DFT results

| compound | space group | functional | remark | magnetic moment [μB/atom] |
|---|---|---|---|---|
| MnK<sub>3</sub>Br<sub>5</sub> | P6<sub>3</sub>/mcm, #193 | r2SCAN+U+rVV10 | - | 0.0 |
| Ca2(CO3)F2 | Ama2 | PBE | - | 0.0 |
| HfSeS | P3m1, #156 | r²SCAN | - | 0.0 |
| MoMn3N | Pm-3m | r²SCAN | the magnetic order is undecided | 0.0 |
| Y<sub>2</sub>SrTe<sub>4</sub> | R-3m, #166 | PBE | - | 0.0 |
| zinc-blende CdS | F-43m | r2SCAN+rVV10 | - | 0.0 |
| YTh3As4 | Pm-3m | r²SCAN | - | 0.0 |
| lutetium tellurate (Lu<sub>2</sub>TeO<sub>6</sub>) | P2/c, #13 | r²SCAN | - | 0.0 |